[DFT (PBE)] rock-salt RbCl: bulk modulus = 14 GPa; vs measured: bulk modulus = 15.6 GPa (rocksalt, 293 K)
[PET-MAD-S 1.6 (machine-learned potential)] GaBP2 [P-4m2]: mean lattice thermal conductivity at 300 K = 95.01 W/(m K), lattice thermal conductivity across the c axis at 300 K = 108.4 W/(m K), lattice thermal conductivity along the c axis at 300 K = 68.18 W/(m K), mean lattice thermal conductivity at 300 K with a single isotope of each element = 103.5 W/(m K)